InGaScAlO6 in #8 by AM05 (remark: doubtful: it includes the strain energy of another functional's geometry) → InGaAl2O6–InGaSc2O6 mixing energy (Cm endmembers as reference) 57.39 meV/atom
tetragonal SrHfO3 in I4/mcm by PBE0 → calculated band gap 6.34 eV [lab value: SrHfO3 (cubic perovskite, Pm-3m): band gap 6.1 eV]
GeSiO4 in P21, (001) surface, 7.0 Å film by DFT (PBEsol) → E_vac − E_CBM 5.13 eV
Na2Ag2SeTe in P4mm by PET-OMAD-S (machine-learned potential) → average volume per atom 23.1 A^3/atom